1. In6SnBr8 in R-3, rhombohedral: r2SCAN+rVV10 closest Sn–Br contact distance 2.95 Å, closest In–Br contact distance 3.01 Å
2. Tl3Np2ZrS6 in C2/m, monoclinic: r2SCAN+rVV10 closest Zr–S contact distance 2.62 Å, closest Np–S contact distance 2.80 Å, closest Tl–S contact distance 3.16 Å
3. Rb2NaPaSe4 in P2/m, monoclinic: r2SCAN+rVV10 closest Pa–Se contact distance 2.69 Å, closest Na–Se contact distance 2.98 Å, closest Rb–Se contact distance 3.32 Å
4. Zr2MnZn in P4/mmm, tetragonal: r2SCAN closest Zr–Mn contact distance 2.89 Å, closest Zr–Zn contact distance 2.90 Å
5. WFePt4 in P4/mmm, tetragonal: r2SCAN closest Fe–Pt contact distance 2.65 Å, closest W–Pt contact distance 2.74 Å
6. ScZrCoNi in F-43m, cubic: r2SCAN closest Sc–Co contact distance 2.76 Å, closest Sc–Ni contact distance 2.76 Å, closest Zr–Co contact distance 2.76 Å
7. La2Pt3AgSi4 in P-4m2: r2SCAN closest Pt–Si contact distance 2.45 Å, closest Ag–Si contact distance 2.56 Å, closest La–Si contact distance 3.25 Å
8. Tl2Cu2ZrSe4 in C2/m, monoclinic: r2SCAN closest Cu–Se contact distance 2.42 Å, closest Zr–Se contact distance 2.73 Å, closest Tl–Se contact distance 3.21 Å